Co3NiBe4 (space group Im-3m), interstitial H
functional: r²SCAN
binding energy for single-H insertion: -0.18 eV
volume change on inserting one H atom: 2.4 Å3
change in total cell magnetisation on addition of one hydrogen atom: 0.00 μB

Ni₆OsZn (space group Fm3̄m), H interstitial
functional: r²SCAN
binding energy for single-H insertion: -0.07 eV
volume change on inserting one H atom: 1.9 Å3
change in total cell magnetisation on addition of one hydrogen atom: -1.01 μB
drop in the cell's total magnetization with one H atom added: 1.01 μB